gas-phase dissociative electron attachment e⁻ + SnMe3(NH2) → SnMe2(NH2) + CH3⁻ / ωB97M-V//ωB97X-D3(BJ) (remark: not checked against measurements) / thermochemical threshold at 0 K: 2.82 eV
gas-phase reaction HfCpCl3 + SiH3NHSiH3 → Hf(N(SiH3)2)CpCl2 + HCl, second reactant: a molecular model of an imide bridge; surface modeled: silicon nitride / transition-state theory with Eckart tunneling on r²SCAN-D4//ωB97X-D3(BJ) (remark: not checked against measurements) / base-10 logarithm of the limiting high-pressure rate constant k∞ in cm³ molecule⁻¹ s⁻¹ at 100 °C: -26.5 / base-10 logarithm of the limiting high-pressure rate constant k∞ in cm³ molecule⁻¹ s⁻¹ at 200 °C: -24.4 / base-10 logarithm of the limiting high-pressure rate constant k∞ in cm³ molecule⁻¹ s⁻¹ at 300 °C: -23.0 / base-10 logarithm of the limiting high-pressure rate constant k∞ in cm³ molecule⁻¹ s⁻¹ at 400 °C: -22.0
an adatom of Cr on free-standing monolayer h-BN / rev-vdW-DF2 (remark: the electrons may not be bound; the conduction band edge is a weakly bound state; such values missed their lab check) / (0/-) thermodynamic transition level below the conduction band edge: -0.14 eV
α-cristobalite SiO2(101) with single silanols (one OH per surface Si) at 4.9 per nm², reaction O-H* + Hf(NEt2)4 → O-Hf(NEt2)3* + HNEt2 (first ligand exchange), 1.63 nm² simulation cell / HSE06-D3(BJ)//r²SCAN+rVV10 (remark: not checked against measurements) / E_ads before reaction (negative = bound): -1.25 eV / ΔE_rxn from the separated reactants to the separated products, at the most favourable site found: -2.17 eV / reaction energy to the adsorbed product state, referenced to the separated reactants, before desorption: -2.28 eV
the gas-phase dissociation AlH2(SiMe3) → AlH2 + SiMe3 / CCSD(T)//ωB97X-D3(BJ) (remark: not checked against measurements) / D_0: 2.95 eV
reaction BH2(NCO)(g) + e⁻ → BH(NCO)⁺(g) + H(g) + 2e⁻ / B2GP-PLYP-D3(BJ)//ωB97X-D3(BJ) (remark: not checked against measurements) / thermochemical threshold at 0 K: 11.22 eV
A15 Nb3Ir / r²SCAN + Boltzmann transport with electron-phonon scattering (remark: this method missed its lab check) / phonon-limited electrical resistivity at 295 K: 29.3 micro-ohm cm / EMFP at 295 K (ρλ product / phonon-limited resistivity): 4.75 nm
CH3CCCCH3 adsorbed on the Al/Ni-terminated NiAl(110) surface / rev-vdW-DF2 / net charge of the adsorbed species by Bader analysis: -1.73 e / adsorption-induced work function change at a coverage of one adsorbate per 0.94 nm²: -0.59 eV / ω_max of the adsorbate (harmonic): 2981 cm-1
hexafluoroacetylacetone (enol) adsorbed on amorphous HfO2 with 6.7 OH per nm², adsorbed as the whole molecule, 0.84 per square nanometre / ωB97M-V//r²SCAN+rVV10 (remark: not checked against measurements; one small patch, and a learned potential made the glass; at best metastable, as a reacted form is lower in r2SCAN+rVV10; a bond of the surface opens) / E_slab+ads − E_slab − E_ads,free: -1.63 eV
dissociation of adsorbed Ti(NH3)I into adsorbed Ti(NH3) and I on the N/Ti-terminated TiN(100) surface / harmonic transition-state theory on rev-vdW-DF2 (remark: this method missed its lab check on barriers) / log10 of the rate constant of the forward reaction in s⁻¹ at 200 °C: 2.5 / log10 of the rate constant of the forward reaction in s⁻¹ at 300 °C: 4.5 / log10 of the rate constant of the forward reaction in s⁻¹ at 400 °C: 5.9
a-GaZnO (Ga:Zn = 5:1), O atom (neighbours Ga at 1.85 Å (which has 4 O), Ga at 1.86 Å (4 O), Ga at 1.92 Å (4 O); 2.78 Å from the defect) at an O vacancy holding one H (charge +1; as H on metal; the missing O was bonded to 2 Ga and 2 Zn; nearest metals Ga at 1.9 Å, Zn at 2.0 Å, Zn at 2.3 Å, Ga at 2.4 Å and Ga at 3.2 Å) / DFT (r2SCAN) (remark: such values missed their lab check; a learned potential made the glass) / C_Q (e²qQ/h) of ¹⁷O: 5.94 MHz / EFG asymmetry parameter η: 0.54
amorphous InGaZnO4 quenched at 270 K/ps, O atom (bonded to 3 In and 1 Ga; 2.89 Å from the defect) at interstitial H (charge +1; as a hydroxyl; nearest metals In at 2.6 Å, In at 2.7 Å, In at 2.8 Å, Ga at 2.8 Å and Zn at 2.9 Å) / DFT (r2SCAN) (remark: not checked against measurements; a learned potential made the glass; includes a lasting rearrangement of the glass; without the cell's charged background, about 0.2 eV higher per unit of positive charge; with the core hole its sign may differ) / O 1s binding energy shift in the initial-state approximation, relative to the O mean in the pristine film: 0.31 eV / initial-state ΔBE(O 1s) vs. the same atom without the defect: 0.10 eV
AuAl (P2_1/m), N(i), beta = 92° / PBEsol + defect scattering theory (remark: not checked against measurements) / orientationally averaged specific residual resistivity (dilute limit): 21.1 μΩ cm per at.%
reaction Rh(C2H4)2(acac)(g) + 3 (CH3)2NNH2(g) → Rh(s) + 3 CH3NCH2(g) + 2 C2H4(g) + 3 HCN(g) + 2 CO(g) + 13/2 H2(g), acac: acetylacetonate / ωB97M-V with measured sublimation enthalpies (remark: this method missed its lab check) / reaction enthalpy ΔH at T = 298 K: 5.84 eV
magnesium–tellurium neutral-atom pair in isolation, lowest-energy state found, with respect to the isolated atoms / scalar-relativistic r²SCAN (remark: not checked against measurements) / interaction energy ΔE_int at 0.6 Å: 698.8 eV / interaction energy ΔE_int at 0.7 Å: 434.9 eV / interaction energy ΔE_int at 0.8 Å: 269.6 eV / interaction energy ΔE_int at 0.9 Å: 167.2 eV / interaction energy ΔE_int at 1 Å: 106.1 eV / interaction energy ΔE_int at 1.1 Å: 69.27 eV
a-In–Ga–Zn–O with cation ratio In:Ga:Zn = 1:1:2, O atom (bonded to 2 In and 2 Zn; 2.59 Å from the defect) at an O vacancy holding one H (charge +1; as H on metal; the missing O was bonded to 2 In and 2 Zn; nearest metals Zn at 1.8 Å, In at 2.1 Å, In at 2.3 Å, Zn at 2.5 Å and In at 3.1 Å) / LAK on r²SCAN geometries (remark: such values missed their lab check; a learned potential made the glass) / C_Q (e²qQ/h) of ¹⁷O: 1.66 MHz
Ce-substituted Pca2₁ ZrO2, 6.25% of cation sites, 0% biaxially strained (001) film, disorder represented by a single Zr30Ce2O64 SQS, concerted polarization flip along the tetragonal pathway / DFT-PBEsol (remark: the same calculation in r2SCAN+rVV10 missed its lab check; real films switch at far lower fields) / intrinsic Ec from the steepest slope of the path (forward): 8.4 MV/cm / intrinsic coercive field from max. dE/dP along the path, backward switching: 8.2 MV/cm
zirconium–ruthenium neutral-atom pair in isolation, lowest-energy electronic solution found / scalar-relativistic r²SCAN / HOMO level at 1.3 Å separation: -3.50 eV / HOMO level at 1.4 Å separation: -3.59 eV / HOMO level at 1.5 Å separation: -3.72 eV / HOMO level at 1.6 Å separation: -3.86 eV / HOMO level at 1.8 Å separation: -4.12 eV / HOMO level at 2 Å separation: -4.39 eV
gas-phase reaction Ni(CO)3(thf) → Ni(CO)3 + THF, thf: tetrahydrofuran / a collision-limit estimate on r²SCAN-D4//PBE0-D3(BJ) (remark: not checked against measurements; at the collision or kT/h limit) / maximum possible log10 k∞ at 400 °C, k∞ in s⁻¹: 13.1
thermal ALD of Ru on Ru(0001) from Ru(C2H5)Cp(CO)2, then (CH3)2NNH2, doses: 10 Pa for 2 s then 100 Pa for 10 s, with 5 s purges / a mean-field microkinetic model on optB88-vdW//rev-vdW-DF2 (worse than guessing on published processes) (remark: this model missed its lab check; the model has no sink for the precursor's carbon, so any that stays limits growth; self-limited growth, with solid C favoured; may be a numerical spike) / net growth per cycle (GPC) of Ru at 400 °C: 0.49 atoms/nm²
(100) slab in vacuum with 6 cation layers cleaved from bulk θ-Al2O3 (space group C2/m), indices based on a 11.8 × 2.9 × 5.6 Å unit cell, 2×1 supercell, coverage of 3 HF per 33 Å² on each side / r²SCAN+rVV10 (remark: not checked against measurements) / mean QTAIM charge of the cations in cation plane 1 from the surface (top and bottom averaged): 2.51 e / mean QTAIM charge of the cations in cation plane 2 from the surface (top and bottom averaged): 2.50 e / mean QTAIM charge of the cations in cation plane 3 from the surface (top and bottom averaged): 2.50 e
aqueous-phase scission of the indium–antimony bond in In(OH)2(H2O)-SbH2 (a molecular model for InSb) by HCl, via initial addition of the incoming ligand to the metal, 1 M etchant as a preformed complex, 3 added explicit waters / PBE0-D3(BJ)/SMD//B3LYP-D4 (remark: this method missed its lab check; the change with temperature is unreliable; the metal has fewer neighbors than in many solids, so may react far more easily than its film; the metal may hold too few waters; ωB97M-V's barriers on metals are below measured ones) / log₁₀(k_TST/s⁻¹) per bond (80 °C, [preassociated etchant] = 1 M): -6.3
β-trisilicon tetranitride, C(Si)–C(Si) center, charge -2, Cs symmetry, atom: the other of the defect's two C, with 3 N and 1 C as neighbours / DFT (r2SCAN) (remark: further local modes may be missing) / single-atom spring constant k_max along the stiffest direction with all other atoms clamped: 43.3 eV/Å² / middle eigenvalue of the on-site force-constant matrix with all other atoms held fixed: 32.8 eV/Å² / on-site force constant along the softest direction (all other atoms fixed): 27.3 eV/Å²
dizinc stannate (Zn2SnO4) (P4_122), Cl(i) / hybrid DFT (HSE06) / Cl–O nearest-neighbour bond length for charge +1: 1.67 Å / Cl–Zn nearest-neighbour bond length for charge -1: 2.24 Å
hydroxyl-covered MgO(111) with a starting bridging OH coverage of 13.1 nm⁻², after ligand exchange of 3.3 OH per nm² for Cl, in-plane supercell area: 0.92 nm2 / r²SCAN+rVV10 / ΔE_vac vs. the unmodified surface (referenced to the potential deep in the slab): 2.29 eV
a-In–Ga–Zn–O with cation ratio In:Ga:Zn = 2:1:1, In atom (bonded to 6 O at 2.14 to 2.26 Å) (the lower in coupling of 2 such), melt-quench model no. 3, without defects / DFT (r2SCAN) (remark: such values missed their lab check, which had only other elements; a learned potential made the glass) / C_Q(¹¹⁵In): -131 MHz / EFG asymmetry parameter η: 0.88
F in place of O in the W(001)/Hf0.5Zr0.5O2 (orthorhombic)/W(001) heterostructure, interface 1, 2.1 Å from the electrode's outermost plane, site bonded to 2 Hf and 1 W, 7.5×10¹³ /cm² / DFT (r2SCAN) (remark: one site in one model) / Bader electron transfer from the defect to the electrode: 0.29 / length of the shortest bond formed by the F atom, with Hf: 2.17 Å / fluorine Bader charge: -0.83 e
magnesium–argon neutral-atom pair in isolation, lowest-energy state found, with respect to the isolated atoms / scalar-relativistic LDA (remark: not checked against measurements) / interaction energy ΔE_int at 2.6 Å: 0.304 eV / interaction energy ΔE_int at 2.8 Å: 0.149 eV / interaction energy ΔE_int at 3 Å: 0.057 eV / interaction energy ΔE_int at 3.25 Å: -0.004 eV / interaction energy ΔE_int at 3.5 Å: -0.030 eV / interaction energy ΔE_int at 3.75 Å: -0.037 eV
vapor-phase ligand metathesis of MoCl5 with BH3 giving MoHCl4 and BH2Cl / transition-state theory with Eckart tunneling on CCSD(T)//ωB97X-D3(BJ) (remark: not checked against measurements; in ωB97M-V at 300 °C it's limited by collisions, so only an upper bound; overstated, as the saddle lies below the reactants; its basis overbinds saddles with such heavy atoms, so the barrier is probably too low) / base-10 logarithm of the limiting high-pressure rate constant k∞ in cm³ molecule⁻¹ s⁻¹ at 100 °C: -9.2 / base-10 logarithm of the limiting high-pressure rate constant k∞ in cm³ molecule⁻¹ s⁻¹ at 200 °C: -9.2 / base-10 logarithm of the limiting high-pressure rate constant k∞ in cm³ molecule⁻¹ s⁻¹ at 300 °C: -9.4 / base-10 logarithm of the limiting high-pressure rate constant k∞ in cm³ molecule⁻¹ s⁻¹ at 400 °C: -9.8
tetragonal (P42/nmc) ZrO2 with Ca on 6.25% of the cation sites and compensating vacancies on 3.12% of the O sites, clamped to the polar phase's (001) plane at -2% biaxial strain, in its own lowest orientation, one quasi-random Zr30Ca2O62 cell / r²SCAN+rVV10 (remark: not checked against measurements) / average high-frequency dielectric constant ε∞: 4.97
SiC (F-43m), V on Si's site at the coherent twin boundary on (111), a rotation twin, charge +1 / HSE06 on r²SCAN geometries (remark: not checked against measurements) / dopant segregation energy at the site closest to the fault plane, taken from the side of the polar fault with the lower dopant energy, negative values meaning segregation is favored: 0.106 eV / dopant segregation energy at the most favorable site near the fault, taken from the side of the polar fault with the lower dopant energy, negative values meaning segregation is favored: 0.019 eV
rhodium aluminide (RhAl) (Pm-3m), randomly placed Cl atoms on Rh sites, concentration 6% on the rhodium sublattice, 2.8 per 100 sites overall, frozen ions, orientationally averaged / r²SCAN + Kubo-Greenwood on PBEsol geometries (remark: not checked against measurements; many defects may have changed form on relaxing) / electrical resistivity in the T → 0 limit: 146 micro-ohm cm / residual resistivity per unit defect concentration: 52 μΩ cm per % of sites